Calculated properties

HfCp(NMe2)3 adsorbed on β-Si3N4(0001) with 6.0 F and 6.0 NH per nm², coverage 0.67 per nm², intact by r²SCAN+rVV10 => shortest nonbonded distance from Hf of the adsorbed species to F of the substrate surface 3.67 angstrom, largest change in Hf–C bond distance upon adsorption -0.036 angstrom, largest change in C–N bond distance upon adsorption -0.012 angstrom